DFT results

compound, case, theory, remark, result
"substrate-free HfO2 film 5 cation layers thick, cut parallel to the (111) plane of the monoclinic P21/c crystal", adsorbate density 6 H2O/49 Å² on each face, r2SCAN+rVV10, not checked against measurements, "distance between cation planes 1 and 2, counting inward from the surface (average of top and bottom faces) 2.814 angstrom; distance between cation planes 2 and 3, counting inward from the surface (average of top and bottom faces) 2.819 angstrom"
a free-standing (101) film of 6 cation layers cut from polar orthorhombic (Pca21) Hf0.5Zr0.5O2, "polar axis c, Hf and Zr in alternate planes, 1×2 cell, with 1 × (O²⁻ added on the positive face and O²⁻ taken off on the negative face) per 74 Å² cell", r2SCAN+rVV10, not checked against measurements, separation of cation layers 1 and 2 (layer 1 at the face with positive polarization charge) 1.463 angstrom; separation of cation layers 2 and 3 (layer 1 at the face with positive polarization charge) 1.980 angstrom; separation of cation layers 3 and 4 (layer 1 at the face with positive polarization charge) 1.791 angstrom; separation of cation layers 4 and 5 (layer 1 at the face with positive polarization charge) 1.865 angstrom; separation of cation layers 5 and 6 (layer 1 at the face with positive polarization charge) 1.680 angstrom
"substrate-free ZrO2 film 5 cation layers thick, cut parallel to the (-111) plane of the monoclinic P21/c crystal", adsorbate density 3 H2O/44 Å² on each face, r2SCAN+rVV10, not checked against measurements, "distance between cation planes 1 and 2, counting inward from the surface (average of top and bottom faces) 3.157 angstrom; distance between cation planes 2 and 3, counting inward from the surface (average of top and bottom faces) 3.167 angstrom"